DFT results

In3GaNAs3 (#25) | GFN1-xTB (tight binding) (remark: without LO-TO splitting) | highest phonon wavenumber at q = 0 (without LO–TO splitting) 386 cm-1
Sr2HfTaO6 (#12) | MACE-MPA-0 (machine-learned potential) (remark: without LO-TO splitting) | highest phonon wavenumber at q = 0 (without LO–TO splitting) 688 cm-1